| compound | symmetry | method | remark | lowest zone-center optical phonon frequency (negative if imaginary) [1/cm] |
|---|---|---|---|---|
| VTaO$_{4}$ | P2/c | DFT (PBEsol) | - | -32.12 |
| Ni7AuAl4 | Pm | MACE-MPA-0 (machine-learned potential) | - | 68.96 |
| Hf2MnCo3 | R-3m | DFT (PBEsol) | - | 124.6 |
| Co$_{2}$AuSn | P4/mmm | r2SCAN meta-GGA | doubtful: it relaxed to a cell whose proportions differ from the given one's by over 8% | 80.28 |